low-cristobalite SiO2(101) (single-silanol coverage: 4.9 nm⁻²), band of the umbrella of CH3 bonded to N (mixed with the antisymmetric deformation of CH3 bonded to N; 7 modes per cell) at the reacting site after the step Mg-O-H* + Hf(NMe2)4 → Mg-O-Hf(NMe2)3* + HNMe2 (earlier: MgCp2 binds at O-H and loses Cp as CpH, then H2O replaces the grafted group's Cp with OH, releasing CpH), slab model with a cell area of 1.6 nm² by rev-vdW-DF2 (remark: not checked against measurements; the product may have lower forms) => integrated IR absorption intensity per cell, polarised along the surface normal 3.0 km/mol